- the gas-phase dissociation SiMe3(vinyl) → SiMe3 + C2H3: ωB97M-V//ωB97X-D3(BJ) (remark: not checked against measurements) bond dissociation energy D_0 4.36 eV
- gas-phase dissociative ionization e⁻ + GaMe2(OiPr) → GaMe(OiPr)⁺ + CH3 + 2 e⁻: PBE0-D3(BJ)//ωB97X-D3(BJ) (remark: not checked against measurements) thermodynamic threshold (T = 0 K) 9.42 eV
- wurtzite GaN (P63mc), Li on Ga's site next to Sn on Ga's site, charge 0, C1 symmetry, local vibrational mode: the 4th highest of 5, in a phonon gap: DFT (r2SCAN) kinetic energy fraction of the mode localized on a Sn atom near the defect 0.03, fraction of the mode's kinetic energy on one N atom 1.97 Å from the defect Li atom 0.03, polar angle θ of the displacement relative to c (defect Li) 17 °
- a Si dangling bond (backed by three Si) with added F near the interface of Al2O3 on Si(001), 0.6 Å into the Si from interface 2, the lower (001) face of Si against Al2O3: hybrid DFT (HSE06) (remark: one site in one model) total spin magnetization in charge state 0 0.00 μB, length of the shortest bond formed by the F atom, with Si, charge state 0 1.62 Å, intrinsic atomic orbital (IAO) partial charge of F in charge state 0 -0.53 e